Simulation summary

We ran PBEsol at r2SCAN's lattice on Fe on Ga's site next to P on N's site in wurtzite GaN [P63mc] (charge -1, Cs symmetry) and found that its interatomic distance d_P–Ga from the defect P, averaged over 3 adjacent Ga atoms is 2.208 Å.